LaPtAs (space group P63/mmc); HSE; density of states within about 0.4 eV of the Fermi energy: 0.231 states/eV per atom
hexagonal InCu3 (space group P63/mmc), magnesium incorporated on the indium sublattice (Mg_In), 1 out of 6; SG4; density of states within about 0.4 eV of the Fermi energy: 0.317 states/eV per atom
monoclinic Ga3PtSr (space group C2/c); GGA-PBEsol; density of states within about 0.4 eV of the Fermi energy: 0.342 states/eV per atom
rhombohedral CoIr (space group R3m), iron incorporated on the cobalt sublattice (Fe_Co) (site 4 of 4), dopant: Fe, 25%; GGA-PBEsol (remark: not the ground state); density of states within about 0.4 eV of the Fermi energy: 1.250 states/eV per atom; spin polarization near E_F: -13.77 %; total spin magnetic moment of the cell: 6.984 μB; maximum local spin moment: 2.123 μB
orthorhombic Zn5Pt6Zr (space group Cmmm); r²SCAN; density of states within about 0.4 eV of the Fermi energy: 0.240 states/eV per atom
YRuPO (space group P4/nmm), neutral Ru-on-Y antisite, 32-atom cell; HSE (remark: doubtful: the run may have ended in a false, metastable or unconverged electronic or spin state); density of states within about 0.4 eV of the Fermi energy: 0.208 states/eV per atom
tetragonal Pt8Sc2As (space group P4/mmm), neutral scandium vacancy (V_Sc), 33 atoms per supercell; r²SCAN; density of states within about 0.4 eV of the Fermi energy: 0.549 states/eV per atom
monoclinic SnTa2Se4 (space group Cm), neutral tantalum-on-selenium antisite defect (Ta_Se) (3-fold site), 35 atoms per supercell; r²SCAN; density of states within about 0.4 eV of the Fermi energy: 0.294 states/eV per atom
hexagonal PdLaMg (space group P-62m), neutral lanthanum-on-magnesium antisite defect (La_Mg), 27 atoms per supercell; AM05; density of states within about 0.4 eV of the Fermi energy: 0.775 states/eV per atom
cubic InAgPdRh (space group F-43m), lithium incorporated on the palladium sublattice (Li_Pd), 1 out of 8; r²SCAN; density of states within about 0.4 eV of the Fermi energy: 0.312 states/eV per atom
tetragonal Rh5VSc2B2 (space group P4/mbm); r²SCAN; density of states within about 0.4 eV of the Fermi energy: 0.391 states/eV per atom; spin polarization near E_F: 38.83 %; maximum local spin moment: 1.331 μB
orthorhombic GaNi4Sc (space group Cmmm), neutral gallium-on-scandium antisite defect (Ga_Sc), 36 atoms per supercell; r²SCAN; density of states within about 0.4 eV of the Fermi energy: 0.665 states/eV per atom